Simulation summary

URhGe (uranium rhodium germanide) in P-62m, temperature: 1200 by PET-OMat -> max(αa, αb, αc) − min(αa, αb, αc) for 300–1200 K (MD, universal ML potential) 1.4 ppm/K
La2InSn2 in P4/mbm, temperature: 1200 by PET-MAD -> max(αa, αb, αc) − min(αa, αb, αc) for 300–1200 K (MD, universal ML potential) 31.7 ppm/K